DFT results

Q: What does transition-state theory on r2SCAN+rVV10 give for the reaction Cl* + H* → HCl(g) (recombinative desorption) at two neighbouring top atoms (Si-Cl and Si-H) on otherwise H-covered Si(111) (1.15 nm² cell) (remark: this method missed its lab check on barriers; the saddle may be that of another motion)?
A: The common logarithm of the reaction rate constant over the barrier (s⁻¹) at T = 400 °C is -9.2, the common logarithm of the reaction rate constant over the barrier (s⁻¹) at T = 600 °C is -3.8, the common logarithm of the reaction rate constant over the barrier (s⁻¹) at T = 800 °C is -0.4 and the common logarithm of the reaction rate constant over the barrier (s⁻¹) at T = 1000 °C is 2.0.

Task: estimate the transition-state theory on r2SCAN+rVV10 result for the reaction O-H* + O-BCl2* → (O)2BCl* + HCl (later ligand exchange; following O-H* + BCl3 → O-BCl2* + HCl; the grafted B is bonded to one O of the surface) on α-cristobalite SiO2(101) with 4.9 single silanols per nm² (1.63 nm² cell) (remark: this method missed its lab check on barriers).
Answer: common logarithm of the reaction rate constant over the barrier (s⁻¹) at T = 100 °C 1.0, common logarithm of the reaction rate constant over the barrier (s⁻¹) at T = 200 °C 3.0, common logarithm of the reaction rate constant over the barrier (s⁻¹) at T = 300 °C 4.3 and common logarithm of the reaction rate constant over the barrier (s⁻¹) at T = 400 °C 5.2

Q: What does transition-state theory on HSE06-D3(BJ)//r2SCAN+rVV10 give for the reaction Ge (second layer) + Si (top layer) → Ge (top layer) + Si (second layer) (direct exchange between the top two layers; the two bonded atoms swap places directly, with no adatom or vacancy to help) on Cl-covered Si(001)-2×1 (2.36 nm² cell) (remark: not checked against measurements)?
A: The common logarithm of the reaction rate constant over the barrier (s⁻¹) at T = 400 °C is -14.1, the common logarithm of the reaction rate constant over the barrier (s⁻¹) at T = 600 °C is -7.8, the common logarithm of the reaction rate constant over the barrier (s⁻¹) at T = 800 °C is -3.8 and the common logarithm of the reaction rate constant over the barrier (s⁻¹) at T = 1000 °C is -1.1.